Calculated properties

Ga2Te3 in I41md, #109 / r²SCAN and r²SCAN+rVV10 (remark: signs depend on the cell's orientation) / lattice-mediated part of the Pockels coefficient r33: -0.15 pm/V / lattice-mediated part of the Pockels coefficient r13: 0.12 pm/V / lattice-mediated part of the Pockels coefficient r51: -0.72 pm/V
HgIn2Se4 in I-4, #82 / r²SCAN and r²SCAN+rVV10 (remark: signs depend on the cell's orientation) / lattice-mediated part of the Pockels coefficient r41: -2.28 pm/V / lattice-mediated part of the Pockels coefficient r63: -1.03 pm/V / lattice-mediated part of the Pockels coefficient r51: 0.16 pm/V / lattice-mediated part of the Pockels coefficient r13: 0.02 pm/V
CdZn2Se3 in Cc, #9 / r²SCAN and r²SCAN+rVV10 (remark: signs depend on the cell's orientation) / lattice-mediated part of the Pockels coefficient r33: -0.48 pm/V / lattice-mediated part of the Pockels coefficient r21: -0.33 pm/V / lattice-mediated part of the Pockels coefficient r11: 0.29 pm/V / lattice-mediated part of the Pockels coefficient r62: -0.30 pm/V / lattice-mediated part of the Pockels coefficient r23: 0.28 pm/V / lattice-mediated part of the Pockels coefficient r13: 0.26 pm/V
WO2Cl2 in Pmc21 / r²SCAN and r²SCAN+rVV10 (remark: signs depend on the cell's orientation) / lattice-mediated part of the Pockels coefficient r33: 24.2 pm/V / lattice-mediated part of the Pockels coefficient r13: 3.23 pm/V / lattice-mediated part of the Pockels coefficient r51: 0.39 pm/V / lattice-mediated part of the Pockels coefficient r42: 0.47 pm/V / lattice-mediated part of the Pockels coefficient r23: -0.04 pm/V
PrBS3 in Pna21, #33 / r2SCAN meta-GGA (remark: signs depend on the cell's orientation) / lattice-mediated part of the Pockels coefficient r42: -2.49 pm/V / lattice-mediated part of the Pockels coefficient r23: -1.49 pm/V / lattice-mediated part of the Pockels coefficient r33: 0.82 pm/V / lattice-mediated part of the Pockels coefficient r51: -0.56 pm/V / lattice-mediated part of the Pockels coefficient r13: -0.47 pm/V
perovskite LaWN3 / r2SCAN meta-GGA (remark: signs depend on the cell's orientation) / lattice-mediated part of the Pockels coefficient r51: -14.9 pm/V / lattice-mediated part of the Pockels coefficient r33: -13.2 pm/V / lattice-mediated part of the Pockels coefficient r13: -6.55 pm/V / lattice-mediated part of the Pockels coefficient r22: -6.81 pm/V
tetragonal PbTiO3 in P4mm, #99 / r2SCAN meta-GGA (remark: signs depend on the cell's orientation) / lattice-mediated part of the Pockels coefficient r51: 13.2 pm/V / lattice-mediated part of the Pockels coefficient r13: 5.74 pm/V / lattice-mediated part of the Pockels coefficient r33: 3.08 pm/V
ZnS in P3m1, #156 / r2SCAN meta-GGA (remark: signs depend on the cell's orientation) / lattice-mediated part of the Pockels coefficient r33: 0.51 pm/V / lattice-mediated part of the Pockels coefficient r13: -0.27 pm/V / lattice-mediated part of the Pockels coefficient r51: -0.27 pm/V / lattice-mediated part of the Pockels coefficient r22: 0.00 pm/V
CdSe in R3m, #160 / r²SCAN and r²SCAN+rVV10 (remark: signs depend on the cell's orientation) / lattice-mediated part of the Pockels coefficient r33: -0.97 pm/V / lattice-mediated part of the Pockels coefficient r13: 0.45 pm/V / lattice-mediated part of the Pockels coefficient r51: 0.43 pm/V / lattice-mediated part of the Pockels coefficient r22: -0.20 pm/V
CuBSeS in Cc / r2SCAN meta-GGA (remark: signs depend on the cell's orientation) / lattice-mediated part of the Pockels coefficient r51: 0.14 pm/V / lattice-mediated part of the Pockels coefficient r42: -0.14 pm/V / lattice-mediated part of the Pockels coefficient r11: -0.38 pm/V / lattice-mediated part of the Pockels coefficient r23: 0.26 pm/V / lattice-mediated part of the Pockels coefficient r13: -0.29 pm/V / lattice-mediated part of the Pockels coefficient r62: -0.04 pm/V
InAsSe3 in Cmc21, #36 / r²SCAN and r²SCAN+rVV10 (remark: signs depend on the cell's orientation) / lattice-mediated part of the Pockels coefficient r51: -15.1 pm/V / lattice-mediated part of the Pockels coefficient r33: 6.65 pm/V / lattice-mediated part of the Pockels coefficient r13: -2.64 pm/V / lattice-mediated part of the Pockels coefficient r23: 1.53 pm/V / lattice-mediated part of the Pockels coefficient r42: 1.11 pm/V
BiGa2OF7 in Imm2 / r2SCAN meta-GGA (remark: signs depend on the cell's orientation) / lattice-mediated part of the Pockels coefficient r33: 4.84 pm/V / lattice-mediated part of the Pockels coefficient r42: 1.72 pm/V / lattice-mediated part of the Pockels coefficient r13: 1.42 pm/V / lattice-mediated part of the Pockels coefficient r23: 1.32 pm/V / lattice-mediated part of the Pockels coefficient r51: 0.10 pm/V
high-temperature BaGeO3 / r2SCAN meta-GGA (remark: signs depend on the cell's orientation) / lattice-mediated part of the Pockels coefficient r63: 0.83 pm/V / lattice-mediated part of the Pockels coefficient r52: 0.33 pm/V / lattice-mediated part of the Pockels coefficient r41: 0.21 pm/V
Sr3GeO5 in P-43m / r2SCAN meta-GGA (remark: signs depend on the cell's orientation) / lattice-mediated part of the Pockels coefficient r41: -2.09 pm/V
Sr2MgSbAs in Cmc21, #36 / r²SCAN and r²SCAN+rVV10 (remark: signs depend on the cell's orientation) / lattice-mediated part of the Pockels coefficient r33: -1.81 pm/V / lattice-mediated part of the Pockels coefficient r42: 0.34 pm/V / lattice-mediated part of the Pockels coefficient r23: 0.29 pm/V / lattice-mediated part of the Pockels coefficient r51: -0.08 pm/V / lattice-mediated part of the Pockels coefficient r13: 0.14 pm/V
Na2PtSe2 in Cmc21 / r2SCAN meta-GGA (remark: signs depend on the cell's orientation) / lattice-mediated part of the Pockels coefficient r51: -0.54 pm/V / lattice-mediated part of the Pockels coefficient r33: 3.43 pm/V / lattice-mediated part of the Pockels coefficient r13: 0.25 pm/V / lattice-mediated part of the Pockels coefficient r23: -1.50 pm/V / lattice-mediated part of the Pockels coefficient r42: 0.07 pm/V
Ca2VO3(AsO4) in Cm, #8 / r2SCAN meta-GGA (remark: signs depend on the cell's orientation) / lattice-mediated part of the Pockels coefficient r11: -1.28 pm/V / lattice-mediated part of the Pockels coefficient r13: 0.82 pm/V / lattice-mediated part of the Pockels coefficient r51: 0.24 pm/V / lattice-mediated part of the Pockels coefficient r62: 0.62 pm/V / lattice-mediated part of the Pockels coefficient r42: 0.72 pm/V / lattice-mediated part of the Pockels coefficient r23: 0.63 pm/V
KZnBe3F9 in P-6c2 / r2SCAN meta-GGA (remark: signs depend on the cell's orientation) / lattice-mediated part of the Pockels coefficient r22: -0.33 pm/V
BaYSi4N7 in P63mc, #186 / r2SCAN meta-GGA (remark: signs depend on the cell's orientation) / lattice-mediated part of the Pockels coefficient r33: 0.26 pm/V / lattice-mediated part of the Pockels coefficient r13: -0.08 pm/V / lattice-mediated part of the Pockels coefficient r51: 0.07 pm/V
LuYO2(O2) in Cm / r2SCAN meta-GGA (remark: signs depend on the cell's orientation) / lattice-mediated part of the Pockels coefficient r33: -0.43 pm/V / lattice-mediated part of the Pockels coefficient r11: 0.05 pm/V / lattice-mediated part of the Pockels coefficient r13: -0.07 pm/V / lattice-mediated part of the Pockels coefficient r53: 0.16 pm/V / lattice-mediated part of the Pockels coefficient r42: 0.22 pm/V / lattice-mediated part of the Pockels coefficient r21: 0.12 pm/V
MgIn2Te4 in I-4, #82 / r²SCAN and r²SCAN+rVV10 (remark: signs depend on the cell's orientation) / lattice-mediated part of the Pockels coefficient r63: -0.87 pm/V / lattice-mediated part of the Pockels coefficient r41: -0.59 pm/V / lattice-mediated part of the Pockels coefficient r51: 0.27 pm/V / lattice-mediated part of the Pockels coefficient r13: 0.24 pm/V
Rb2Sr2(CO3)3 in I213, #199 / r2SCAN meta-GGA (remark: signs depend on the cell's orientation) / lattice-mediated part of the Pockels coefficient r41: -0.46 pm/V
BaAg2SnSe2S2 in C2, #5 / r²SCAN and r²SCAN+rVV10 (remark: signs depend on the cell's orientation) / lattice-mediated part of the Pockels coefficient r43: -2.84 pm/V / lattice-mediated part of the Pockels coefficient r32: -2.76 pm/V / lattice-mediated part of the Pockels coefficient r12: 2.65 pm/V / lattice-mediated part of the Pockels coefficient r61: 2.52 pm/V / lattice-mediated part of the Pockels coefficient r63: -1.04 pm/V / lattice-mediated part of the Pockels coefficient r41: 0.70 pm/V
SiO2 in I-43m, #217 / r2SCAN meta-GGA (remark: signs depend on the cell's orientation) / lattice-mediated part of the Pockels coefficient r41: -0.04 pm/V